crystal, system, method, remark, "harmonic-oscillator adsorption free energy at 10 Pa, 200 °C [eV]", "harmonic-oscillator adsorption free energy at 10 Pa, 300 °C [eV]", "harmonic-oscillator adsorption free energy at 10 Pa, 400 °C [eV]"
Al(N(CH3)2)2(iPr-amd) adsorbed on Al-terminated NiAl(100), "iPr-amd: N,N'-diisopropylacetamidinate", rev-vdW-DF2, this method missed its lab check on binding energies, -1.10, -0.69, -0.30